Calculated properties

1. Cd4SeTe3 (R3m, No. 160): GW (G0W0 from r2SCAN) calculated VBM–CBM gap 1.39 eV
2. Ca6In5Sn (Cmmm): DFT-r2SCAN DOS(EF) 0.45 per eV per atom
3. PdTi2Zn3 (Fmmm, No. 69): DFT-r2SCAN formation enthalpy -0.35 eV per atom
4. Al2CuZr6 (P-62m, No. 189): DFT-r2SCAN Al quadrupolar coupling magnitude 11.3 MHz, highest nuclear quadrupole resonance frequency of aluminum 3.38 MHz